When the tin silicide SnSi₇ [No. 121] is calculated with GFN1-xTB (tight binding), the theoretical electronic band gap is 0.00 eV.
When KIn₂ intermetallic [No. 74] is calculated with AM05, the theoretical electronic band gap is 0.00 eV.